Computed values

| Compound | Symmetry | measured | Theory | Result |
|---|---|---|---|---|
| monoclinic NaAl(PO₄)F | No. 15 | - | DFT (r2SCAN) | electronic permittivity 2.47; lowest optical vibration 96 cm⁻¹; highest vibration at Γ, with the longitudinal shift 1173 cm⁻¹; frequency of Na in step with its own copies 235 cm⁻¹ |
| trigonal Li₂ZrBr₆ | No. 162 | - | DFT (r2SCAN) | electronic permittivity 3.73 |
| delafossite AgScO₂ | - | - | DFT (r2SCAN) | electronic permittivity 5.38; lowest optical vibration at Γ 93 cm⁻¹; highest vibration at Γ, with the longitudinal shift 689 cm⁻¹; mean frequency of the polar vibrations 361 cm⁻¹ |
| wollastonite (CaSiO₃) | No. 2 | - | DFT (r2SCAN) | electronic permittivity 2.71; lowest optical vibration at Γ 81 cm⁻¹; highest vibration at Γ, with the longitudinal shift 1135 cm⁻¹ |
| tetragonal TlCuSe | No. 129 | - | DFT (r2SCAN) | electronic permittivity 14.29; lowest optical vibration at Γ 14 cm⁻¹; highest vibration at Γ, with the longitudinal shift 165 cm⁻¹; mean frequency of the polar vibrations 60 cm⁻¹ |
| KScO2 | R-3m | - | hybrid DFT (HSE06) | electronic permittivity 3.39; lowest optical vibration at Γ 125 cm⁻¹; highest vibration at Γ, with the longitudinal shift 624 cm⁻¹ |
| tetragonal KScH₂O | No. 123 | - | DFT (r2SCAN) | electronic permittivity 3.87; lowest optical vibration 146 cm⁻¹; highest vibration at Γ, with the longitudinal shift 1427 cm⁻¹; largest principal refractive index 2.10; largest principal Born charge of Sc 5.66 e |
| trigonal Ba₃Ti₃O₆(BO₃)₂ | No. 157 | - | DFT (r2SCAN) | electronic permittivity 4.32; lowest optical vibration at Γ 73 cm⁻¹; highest vibration at Γ, with the longitudinal shift 1379 cm⁻¹ |
| trigonal AlTiTaO₆ | No. 149 | - | DFT (r2SCAN) | electronic permittivity 5.50; lowest optical vibration at Γ -36 cm⁻¹; highest vibration at Γ, with the longitudinal shift 832 cm⁻¹ |
| triclinic CuSb₅S₈ | No. 2 | - | DFT (r2SCAN) | electronic permittivity 11.61 |
| RbIBr2 | C2/m | - | DFT (r2SCAN) | electronic permittivity 4.08 |
| monoclinic HgV₂O₆ | No. 12 | - | DFT (r2SCAN) | electronic permittivity 4.99; lowest optical vibration 74 cm⁻¹; highest vibration at Γ, with the longitudinal shift 1010 cm⁻¹; largest principal refractive index 2.34; largest principal Born charge of V 5.93 e |
| triclinic LiZnI₇ | No. 1 | - | DFT (r2SCAN) | electronic permittivity 5.15; lowest optical vibration at Γ 20 cm⁻¹; highest vibration at Γ, with the longitudinal shift 276 cm⁻¹ |
| orthorhombic Na₂SiP₂ | No. 72 | - | DFT (r2SCAN) | electronic permittivity 6.04 |
| monoclinic TlSbS₂ | No. 15 | TlSbS2 (P-1): electronic permittivity = 10.732 (300 K, refractive index dispersion) | DFT (r2SCAN) | electronic permittivity 9.17 |
| monoclinic ScI₃Cl₂ | No. 12 | - | DFT (r2SCAN) | electronic permittivity 5.18 |
| trigonal BaF₂ | No. 164 | BaF2 (fluorite, Fm-3m): electronic permittivity = 2.15 (298 K) | DFT (r2SCAN) | electronic permittivity 2.33 |
| hexagonal LiNb₃O₈ | No. 189 | - | hybrid DFT (HSE06) | electronic permittivity 5.81; lowest optical vibration at Γ -251 cm⁻¹; highest vibration at Γ, with the longitudinal shift 961 cm⁻¹ |
| orthorhombic AlVO₄ | No. 63 | - | DFT (r2SCAN) | electronic permittivity 3.87 |
| orthorhombic Tc₃SnAs₆ | No. 64 | - | DFT (r2SCAN) | electronic permittivity 25.31 |
| behierite (TaBO₄) | - | - | DFT (r2SCAN) | electronic permittivity 4.78; lowest optical vibration at Γ 162 cm⁻¹; highest vibration at Γ, with the longitudinal shift 1164 cm⁻¹; mean frequency of the polar vibrations 358 cm⁻¹ |
| Bi2Pt2O7 | Fd-3m | - | DFT (PBEsol) | electronic permittivity 9.98; lowest optical vibration at Γ 30 cm⁻¹; highest vibration at Γ, with the longitudinal shift 633 cm⁻¹; mean frequency of the polar vibrations 79 cm⁻¹ |
| rhombohedral CaPbSe₂ | No. 166 | - | DFT (r2SCAN) | electronic permittivity 7.72; lowest optical vibration 57 cm⁻¹; highest vibration at Γ, with the longitudinal shift 242 cm⁻¹; total width of the hyperbolic ranges 123 cm⁻¹ |
| rhombohedral SrBe₃O₄ | No. 146 | - | DFT (r2SCAN) | electronic permittivity 3.00; lowest optical vibration 159 cm⁻¹; highest vibration at Γ, with the longitudinal shift 1120 cm⁻¹; polar coupling factor 1/ε∞ − 1/ε0 0.213 |
| triclinic NaNbBr₃Cl₅ | No. 1 | - | DFT (r2SCAN) | electronic permittivity 4.02 |
| monoclinic CsTaB₂O₆ | No. 8 | - | DFT (r2SCAN) | electronic permittivity 3.23; lowest optical vibration at Γ 53 cm⁻¹; highest vibration at Γ, with the longitudinal shift 1502 cm⁻¹; mean frequency of the polar vibrations 105 cm⁻¹ |
| triclinic AlB₂P₃O₁₂ | No. 1 | - | DFT (r2SCAN) | electronic permittivity 2.16; lowest optical vibration at Γ 56 cm⁻¹; highest vibration at Γ, with the longitudinal shift 1301 cm⁻¹ |
| orthorhombic Li₂ZnF₄ | No. 65 | - | DFT (r2SCAN) | electronic permittivity 2.09; lowest optical vibration -10 cm⁻¹; highest vibration at Γ, with the longitudinal shift 556 cm⁻¹ |
| monoclinic Sb₂S₃ | No. 11 | Sb2S3 (Pnma): electronic permittivity = 7.2 (in the basal plane, 320 K, infrared reflectance) | DFT (r2SCAN) | electronic permittivity 9.56; lowest optical vibration at Γ 41 cm⁻¹; highest vibration at Γ, with the longitudinal shift 353 cm⁻¹; mean frequency of the polar vibrations 53 cm⁻¹ |
| PbSb2O6-type CaSb2O6 | P-31m | - | DFT (r2SCAN) | electronic permittivity 3.37 |
| tetragonal Li₂SrHfF₈ | No. 82 | - | DFT (r2SCAN) | electronic permittivity 2.22; lowest optical vibration 83 cm⁻¹; highest vibration at Γ, with the longitudinal shift 577 cm⁻¹; largest principal refractive index 1.51; largest principal Born charge of Hf 4.58 e |
| orthorhombic InTiNbN₄ | No. 46 | - | DFT (PBEsol) | electronic permittivity 11.78; lowest optical vibration at Γ -43 cm⁻¹; highest vibration at Γ, with the longitudinal shift 804 cm⁻¹ |